compound & symmetry & case & method & remark & result \\
\hline
ruthenium aluminide & Pm-3m, cubic & palladium on a ruthenium site at an antiphase domain boundary lying on (112), fault vector 1/2[11-1], slid laterally off the ideal configuration & RPBE on r2SCAN geometries & not checked against measurements & E$_{seg}$ at the site nearest the fault plane, negative for binding 0.752 eV; minimum segregation energy among sites near the fault, negative if attractive 0.314 eV \\
rhodium & Fm-3m, cubic & substitutional Pb on the Rh site at the (111) intrinsic stacking fault & PBEsol on r2SCAN geometries & not checked against measurements & E$_{seg}$ at the site nearest the fault plane, negative for binding -0.094 eV \\
gallium phosphide & F-43m, cubic & tin on a gallium site at an antiphase domain boundary lying on (110), translated along the interface relative to the ideal geometry, total charge +1 & r2SCAN (VASP) & not checked against measurements & E$_{seg}$ at the site nearest the fault plane, negative for binding -0.325 eV \\
iridium & Fm-3m, cubic & Li_Ir at the unstable stacking fault along the 1/6[11-2] slip path on (111) & DFT (r2SCAN) & not checked against measurements & E$_{seg}$ at the site nearest the fault plane, negative for binding -0.114 eV; change in fault energy per 1% of sites, estimated for a dilute random solid solution -5.8 mJ/m² \\
aluminum nitride & P6$_{3}$mc, hexagonal & Ge substituting for N at the I2 intrinsic stacking fault on (0001), q = -1 & PBEsol on r2SCAN geometries & not checked against measurements & dopant segregation energy at the site closest to the fault plane, taken from the side of the polar fault with the lower dopant energy, negative values meaning segregation is favored -0.011 eV; minimum segregation energy over sites near the planar fault, for the side of the polar fault on which the defect has the lower energy, negative if bound to the fault -0.155 eV \\
GaN & P63mc & Be on Ga's site at the inversion domain boundary of the type IDB* on (10-10), charge -1 & HSE06 on r2SCAN geometries & not checked against measurements & E$_{seg}$ at the site nearest the fault plane, negative for binding -0.153 eV \\
zinc telluride & F-43m, cubic & Ag substituting for Zn at the (111) coherent twin boundary, rotational twin, charge state -1 & PBEsol on r2SCAN geometries & not checked against measurements & dopant segregation energy at the site closest to the fault plane, taken from the side of the polar fault with the lower dopant energy, negative values meaning segregation is favored 0.001 eV \\
SiC & P63mc & Se on Si's site at the single Shockley stacking fault (4,2) on (0001), 6H polytype, Zhdanov numbers counted towards the Si face, charge 0 & HSE06 on r2SCAN geometries & not checked against measurements; a lower structure may be missing & E$_{seg}$ at the site nearest the fault plane, negative for binding 0.110 eV; minimum segregation energy among sites near the fault, negative if attractive 0.012 eV \\
gallium arsenide & F-43m, cubic & calcium at a substitutional gallium site at the extrinsic stacking fault on the (111) plane, q = -1 & r2SCAN (VASP) & not checked against measurements; uncertain by about 0.005 eV from the potential step across the fault & dopant segregation energy at the site closest to the fault plane, taken from the side of the polar fault with the lower dopant energy, negative values meaning segregation is favored -0.110 eV; minimum segregation energy over sites near the planar fault, for the side of the polar fault on which the defect has the lower energy, negative if bound to the fault -0.114 eV \\
S in place of one Si atom 0.6 Å below the Co/Si-terminated CoSi(100) surface & - & S relaxes off the site & r2SCAN+rVV10 on rescaled rev-vdW-DF2 geometries & the same calculation in rev-vdW-DF2 missed its lab check on pure metals; the slab may have a lower magnetic state & E$_{segr}$ from a like site at 4.4 Å depth to this site (negative if exothermic) -1.82 eV \\
indium nitride & P6$_{3}$mc, hexagonal & Tl substituting for In at the I2 intrinsic stacking fault on (0001), q = 0 & DFT (r2SCAN) & not checked against measurements & E$_{seg}$ at the site nearest the fault plane, negative for binding -0.043 eV; change in fault energy per 1% of sites, estimated for a dilute random solid solution -0.8 mJ/m² \\
cadmium telluride & F-43m, cubic & substitutional O on the Te site at the (111) intrinsic stacking fault, q = 0 & PBEsol on r2SCAN geometries & not checked against measurements & E$_{seg}$ at the site nearest the fault plane, negative for binding -0.004 eV; minimum segregation energy among sites near the fault, negative if attractive -0.010 eV \\
Ag & Fm-3m & As on Ag's site at the intrinsic stacking fault on (111) & RPBE on rescaled r2SCAN geometries (VASP) & not checked against measurements & E$_{seg}$ at the site nearest the fault plane, negative for binding -0.024 eV \\
Ru & P63/mmc & Os on Ru's site at the I1 stacking fault on (0001) & DFT (r2SCAN) & not checked against measurements & E$_{seg}$ at the site nearest the fault plane, negative for binding 0.014 eV; minimum segregation energy among sites near the fault, negative if attractive -0.007 eV \\
C_Ti in TiSi$_{2}$(111) (C54 phase, Si-terminated, site depth 1.0 Å) & - & off-site relaxation of C, indices for a cell with a < b < c & rev-vdW-DF2 & this method missed its lab check on pure metals; the clean surface is partly reconstructed; reference state: metastable, as a structure with a displaced host atom lies lower & E$_{segr}$ from a like site at 4.7 Å depth to this site (negative if exothermic) -1.94 eV \\
tungsten disilicide & I4/mmm, tetragonal & P replacing Si at a stacking fault with (110) fault plane, R = 1/4[1-11] & RPBE on r2SCAN geometries & not checked against measurements & E$_{seg}$ at the site nearest the fault plane, negative for binding 0.197 eV; minimum segregation energy among sites near the fault, negative if attractive 0.032 eV \\